First-principles data

Te3Se4 [C2/m, monoclinic], at 4.5 GPa by r²SCAN+D3(BJ) → a-axis length 12.00 Å, b-axis lattice constant 3.837 Å, lattice parameter c 8.476 Å, volumetric mass density 6.310 g/cm³, nearest-neighbor distance averaged over all atoms 2.692 Å, shortest Se nearest-neighbour distance 2.558 Å